Computed values

Task: estimate the r²SCAN result for Hf<sub>2</sub>N<sub>6</sub>NbSc<sub>3</sub> in C2/m.
Answer: absorption cross section per particle volume (C<sub>abs</sub>/V) for a small sphere immersed in water, 400 to 700 nm 44 μm²/μm³ and absorption cross section per particle volume (C<sub>abs</sub>/V) for a small sphere immersed in water, 700 to 1350 nm 4.3 μm²/μm³